First-principles data

| crystal | functional | remark | result |
|---|---|---|---|
| intralayer interstitial Si in free-standing monolayer MoS2 (2H phase) | rev-vdW-DF2 | - | most stable charge state for EF at midgap 0.00 e |
| (Ti_WV_S) pair in suspended monolayer 2H-WS2 | rev-vdW-DF2 | - | most stable charge state for EF at midgap -1 e |
| free-standing h-BN monolayer with an Ti adatom | r2SCAN+rVV10 | - | most stable charge state for EF at midgap 0.00 e |
| SH on Te's site in free-standing monolayer 2H-MoTe2 | r2SCAN+rVV10 | - | most stable charge state for EF at midgap 1 e |
| 1T-SnS2 (monolayer, free-standing), defect: F adatom | dielectric-dependent range-separated hybrid r2SCAN | - | most stable charge state for EF at midgap 1 e; maximum stable charge state 1 e; most negative stable charge state -1 e |
| SH substituting for Se in freestanding monolayer 2H-WSe2 | HSE06 hybrid DFT | - | most stable charge state for EF at midgap 1 e; maximum stable charge state 1 e; most negative stable charge state 0.00 e |
| Hf adatom on free-standing monolayer 2H-MoSe2 | HSE06 hybrid DFT | - | most stable charge state for EF at midgap 1 e; maximum stable charge state 1 e; most negative stable charge state -1 e |
| Cl on O's site in free-standing monolayer SnO | HSE06 hybrid DFT | - | most stable charge state for EF at midgap 1 e; maximum stable charge state 1 e; most negative stable charge state -1 e |
| Ge on Se's site in free-standing monolayer InSe | rev-vdW-DF2 | - | most stable charge state for EF at midgap 0.00 e |
| single-atom Se adsorbate on free-standing penta-PdSe2 monolayer | dielectric-dependent range-separated hybrid r2SCAN | a charge is only barely stable | most stable charge state for EF at midgap 0.00 e; maximum stable charge state 1 e; most negative stable charge state -1 e |
| single Hf vacancy in a freestanding 1T-HfS2 monolayer | r2SCAN+rVV10 | - | most stable charge state for EF at midgap 0.00 e |
| vacancy of S beside a vacancy of S in free-standing monolayer PdS2 (pentagonal) | r2SCAN+rVV10 | - | most stable charge state for EF at midgap 0.00 e |
| Zn at the Ge site of monolayer GeSe in its puckered, phosphorene-type phase (free-standing) | dielectric-dependent range-separated hybrid r2SCAN | - | most stable charge state for EF at midgap 0.00 e; maximum stable charge state 0.00 e; most negative stable charge state -2 e |
| single OH-for-Se substitution in freestanding 1L GaSe | HSE06 hybrid DFT | - | most stable charge state for EF at midgap 1 e; maximum stable charge state 1 e; most negative stable charge state -1 e |
| F substituting for Se in free-standing monolayer 1T-HfSe2 | rev-vdW-DF2 | - | most stable charge state for EF at midgap 1 e |
| 1T-ZrSe2 (monolayer, free-standing), defect: O adatom | dielectric-dependent range-separated hybrid r2SCAN | a lower state was found; a charge is only barely stable | most stable charge state for EF at midgap -2 e |